Simulation summary

[r2SCAN on r2SCAN+rVV10 geometries] amorphous Si₃N₄ bearing 4.3 NH₂ groups and 4.3 NH groups per square nanometer, Al atom (bonded to 2 C and Cl, and to N of the surface) of intact adsorbed AlMe2Cl, areal coverage of 0.86 per square nanometer (remark: one small patch, and a learned potential made the glass; the surface is metastable, as it has a lower form): Q_Bader of Al (ground state) = 2.33 e, net Bader charge of the core-ionized aluminum atom, core-hole charge included = 2.44 e, increase in the adsorbate's Bader electron population with the core hole (an overestimate of the charge transfer) = 0.20
[DFT-r2SCAN] wurtzite AlN in P63mc, O on N's site next to Si on Al's site, charge 0: Al Bader charge (mean of 2 atoms, 5.2 Å from defect centre) = 2.40 e
[DFT-r2SCAN] ZrN in No. 225, point defect Al_N: q_Bader(Al) = -0.84 e, atomic magnetic moment of aluminum = 0.0 μ_B, trace of the relaxation volume tensor = 15.1 Å^3, shortest Al-Zr interatomic distance = 2.45 Å
[r2SCAN on r2SCAN+rVV10 geometries] clean NiAl(110) surface, surface Al atom (bonded to 6 Ni and 4 Al, and to N of the adsorbate; level with the adsorbate-free surface's top heavy atom; one of 2 alike) beside adsorbed atomic N, areal coverage of 1.08 per square nanometer (remark: a bond of the surface opens): Q_Bader of Al (ground state) = 1.72 e, net Bader charge of the core-ionized aluminum atom, core-hole charge included = 0.57 e
[r2SCAN on r2SCAN+rVV10 geometries] α-cristobalite SiO2(101) with 2.4 OSiMe3 and 2.4 OH per nm², Al atom (bonded to O and 2 C, and to O of the surface) of intact adsorbed AlMe2(OiPr), coverage 0.61 per nm² (remark: one of several forms of this termination): Q_Bader of Al (ground state) = 2.36 e, net Bader charge of the core-ionized aluminum atom, core-hole charge included = 2.58 e, increase in the adsorbate's Bader electron population with the core hole (an overestimate of the charge transfer) = 0.16
[r2SCAN on r2SCAN+rVV10 geometries] clean RuAl(110) surface, surface Al atom (bonded to 6 Ru and 2 Al, and to O of the adsorbate; 0.1 Å above the adsorbate-free surface's top heavy atom) beside intact adsorbed CF3COOH, areal coverage of 1.00 per square nanometer: Q_Bader of Al (ground state) = 1.94 e, net Bader charge of the core-ionized aluminum atom, core-hole charge included = 0.73 e
[DFT-r2SCAN] alpha-Al2O3 in R-3c, Pb on Al's site, charge +1, atom: Al with 6 O at 1.84 to 2.02 Å, 2.9 Å from the defect: QTAIM atomic charge of Al in the ground state = 2.51 e, shift in the QTAIM atomic charge of Al from its value in the defect-free crystal = 0.00 e
[DFT-r2SCAN] additional aluminum atom in the amorphous SrTiO₃ matrix, q = +3, mean over supercells (remark: a learned potential made the glass): Bader atomic charge of Al at the migration starting point = 2.56 e, net spin moment at the start of migration = 0 μ_B, nearest-neighbor distance of Al in the initial state of migration = 1.78 Å, deformation energy of the glass, initial site of the hop = 5.92 eV